Within DFT-r2SCAN, a V_Si (q = 0) center (site 4 of 9) in ordered Sn₀.₁₂₅Ge₀.₃₁₂₅Si₀.₅₆₂₅ (space group P1, #1) (32-atom cell, from the pure elements) is found to have a formation energy of 1.82 eV. ordered HgSe₀.₇₅S₀.₂₅ (space group Cm, #8) was studied in MACE-MPA-0 (machine-learned potential), where its volume equals 30.1 Å³ per atom. Within HSE12, Ta₆Mo₅Co (space group Immm, #71) is found to have a computed band gap of 0.00 eV. A Pd_Co center (site 1 of 5) in FeCo₄ (space group P-6m2, #187) (12.5% Pd) was studied in DFT-PBEsol, where its lattice constant a equals 2.510 Å, its lattice constant c equals 20.27 Å, its mean distance from the doped site to its 12 nearest neighbours equals 2.580 Å and its change in volume per atom equals 6.751 %.